Simulation summary

α-cristobalite SiO2(101) surface with 4.9 single silanol groups per nm², band of the Si-O stretch of O bonded to Hf and Si (mixed with the Hf-O stretch of O bonded to Hf and Si; one mode per cell) at the reacting site before the step O-Hf(NEtMe)(OH)2* + H2O → O-Hf(OH)3* + HNEtMe (earlier: Hf(NEtMe)4 binds at O-H and loses NEtMe as HNEtMe, then H2O replaces the grafted group's NEtMe with OH, releasing HNEtMe (twice)), 1.6 nm² supercell | r2SCAN+rVV10 (remark: not checked against measurements) | infrared intensity (per cell, field normal to the surface): 320 km/mol